{"compound": "ScAlN2", "space_group": "P3m1, No. 156", "system": "uniaxially strained by +1.2% along [11-20]", "method": "GGA-PBE", "unit cell dimension a [angstrom]": 3.343, "unit-cell parameter c [angstrom]": 5.179, "ρ [g/cm3]": 3.287, "mean NN distance [angstrom]": 1.952, "shortest Sc nearest-neighbour distance [angstrom]": 2.035, "longest Sc–X distance (X = first-shell neighbor) [angstrom]": 2.167}
{"compound": "TaV3O8", "space_group": "Amm2, No. 38", "system": "uniaxially strained by -1% along [010]", "method": "GGA-PBEsol", "unit cell dimension a [angstrom]": 5.930, "b [angstrom]": 5.664, "unit-cell parameter c [angstrom]": 8.555, "ρ [g/cm3]": 5.338, "mean NN distance [angstrom]": 1.819, "shortest V nearest-neighbour distance [angstrom]": 1.681}
{"compound": "AlBNSb", "space_group": "Pmm2, No. 25", "method": "rev-vdW-DF2", "unit cell dimension a [angstrom]": 2.856, "b [angstrom]": 5.544, "unit-cell parameter c [angstrom]": 8.268, "ρ [g/cm3]": 4.403, "mean NN distance [angstrom]": 1.775}
{"compound": "In3Ga2P2As3", "space_group": "R3m, No. 160", "method": "r2SCAN meta-GGA", "unit cell dimension a [angstrom]": 4.137, "unit-cell parameter c [angstrom]": 50.78, "ρ [g/cm3]": 5.101, "mean NN distance [angstrom]": 2.491}